First-principles data

DFT-r2SCAN run on Ti2NiBe3 [R-3m, no. 166] finished: ρ = 4.43 g/cm³, energy relative to competing phases = 14 meV/atom, cohesive energy Ec = 4.54 eV per atom, DOS at the Fermi level = 0.82 per eV per atom
r2SCAN+rVV10 run on La3SiSb [Cmmm, no. 65] finished: ρ = 6.12 g/cm³, energy relative to competing phases = 36 meV/atom, cohesive energy Ec = 5.04 eV per atom, DOS at the Fermi level = 0.45 per eV per atom
r2SCAN+rVV10 run on SmThN2 [R-3m, no. 166] finished: ρ = 10.21 g/cm³, energy relative to competing phases = 5 meV/atom, DOS at the Fermi level = 0.28 per eV per atom
DFT-r2SCAN run on Sc4GeTe3 [P2/c, no. 13] finished: ρ = 5.37 g/cm³, energy relative to competing phases = 9 meV/atom, cohesive energy Ec = 4.62 eV per atom, DOS at the Fermi level = 0.47 per eV per atom
DFT-r2SCAN run on Mg2GeO4 [Pnma] finished: ρ = 4.04 g/cm³, energy relative to competing phases = 18 meV/atom, cohesive energy Ec = 5.22 eV per atom [experiment: density = 4.04 g/cm³ (olivine)]
DFT-r2SCAN run on Sr2Ta2O7 [C2/m, no. 12] finished: ρ = 5.50 g/cm³, energy relative to competing phases = 109 meV/atom, cohesive energy Ec = 6.80 eV per atom
DFT-r2SCAN run on AgZn2BO4 [I-42m] finished: ρ = 6.25 g/cm³, energy relative to competing phases = 45 meV/atom, cohesive energy Ec = 4.52 eV per atom
r2SCANh run on Mg14CdZnO16 [P4/mmm] finished: ρ = 4.21 g/cm³, energy relative to competing phases = 37 meV/atom
r2SCAN+U run on GaCrO3 [R-3, no. 148] finished: ρ = 5.81 g/cm³, energy relative to competing phases = 13 meV/atom
r2SCAN+rVV10 run on BaGa12O19 [P6_3/mmc, no. 194] finished: ρ = 6.38 g/cm³, energy relative to competing phases = -10 meV/atom, cohesive energy Ec = 5.14 eV per atom
r2SCAN+rVV10 run on CuGa3As2Te2 [P-4m2] finished: ρ = 5.71 g/cm³, energy relative to competing phases = 16 meV/atom, cohesive energy Ec = 3.41 eV per atom
r2SCAN+rVV10 run on Zn5TeSe4 [I-4m2] finished: ρ = 5.44 g/cm³, energy relative to competing phases = 14 meV/atom, cohesive energy Ec = 2.93 eV per atom
r2SCAN+rVV10 run on Ga2TeS2 [I4_1md, no. 109] finished: ρ = 4.32 g/cm³, energy relative to competing phases = -18 meV/atom, cohesive energy Ec = 3.61 eV per atom
DFT-r2SCAN run on PrRuSn [Pnma] finished: ρ = 8.71 g/cm³, energy relative to competing phases = 54 meV/atom, DOS at the Fermi level = 0.58 per eV per atom
r2SCAN+rVV10 run on Cs2GeTe3 [C2/m, no. 12] finished: ρ = 4.54 g/cm³, energy relative to competing phases = 14 meV/atom, cohesive energy Ec = 2.99 eV per atom
r2SCAN+rVV10 run on molybdenite (MoS2) [P6_3/mmc, no. 194] finished: ρ = 4.86 g/cm³, energy relative to competing phases = 5 meV/atom, cohesive energy Ec = 5.02 eV per atom [experiment: density = 5060 kg/m³, or 5.06 g/cm³ (hexagonal, 298 K), cohesive energy = 5.18 eV per atom]